Calculations on the aqueous cleavage of the Ge-Ge bond of GeH-Ge at a corner of a ten-atom cage cut from germanium and capped with H, as on a (111) face (a cluster model of germanium) by OH⁻ (3 further explicit waters, etchant at 1 mol/L, direct path with no adduct) with ωB97M-V/SMD//B3LYP-D4 (remark: this method missed its lab check; the change with temperature is unreliable; ωB97M-V's barriers for Ge and SiGe are far above those from measured etch rates) yield an effective activation Gibbs energy at 80 °C (maximum rise above the lowest preceding minimum, reactants included) of 137.3 kJ/mol and a log10 of the Eyring rate constant per bond (s⁻¹) at 80 °C and 1 M etchant of -7.4.
Calculations on interstitial H near the interface of SiO2 on Si0.75Ge0.25(110) strained to Si (distance to interface 1 = 1.3 Å, in a-SiO2, CN(O) = 1 at q = +1, CN(Si) = 1 at q = -1) with DFT-r2SCAN (remark: one site in one model; shallow levels aren't counted; its rebonding leaves an atom further out short of a bond) yield a thermodynamically stable charge state for E_F at the Si0.75Ge0.25 valence band maximum of 1 e and a stable charge state for the Fermi level at the Si0.75Ge0.25 conduction band minimum of -1 e.
With r²SCAN molecular dynamics, we obtain for a recoiling N atom in hexagonal GaN (gallium mononitride) (P63mc, hexagonal) (B4 (wurtzite) structure, knock-on atom with 4 bonds to Ga, 192-atom box at 0 K, knock-on direction [-0.79 -0.21 1 -0.34], 40° from aiming at a first neighbour, Ga atom at forward distance 1.5 Å and lateral offset 1.2 Å) a maximum kinetic energy of any atom other than the PKA at a recoil energy of 35.7 eV of 11.6 eV, a maximum kinetic energy of any atom other than the PKA at a recoil energy of 39.1 eV of 12.8 eV and a maximum kinetic energy of any atom other than the PKA at a recoil energy of 42.8 eV of 11.7 eV.
Calculations on an O atom (bonded to 1 In and 2 Ga; 2.96 Å from the defect) at an O vacancy holding two H (charge +2; as one H on metal and a hydroxyl; the missing O was bonded to 3 Ga; nearest metals Ga at 1.5 Å, Zn at 2.9 Å, Ga at 3.0 Å, Ga at 3.0 Å and Ga at 3.0 Å) in amorphous In-Ga-Zn oxide (In:Ga:Zn = 1:4:1) with DFT-r2SCAN (remark: such values missed their lab check; a learned potential made the glass; includes a lasting rearrangement of the glass) yield a nuclear quadrupole coupling constant C_Q of ¹⁷O of 3.41 MHz and an asymmetry parameter η of the electric field gradient tensor of 0.73.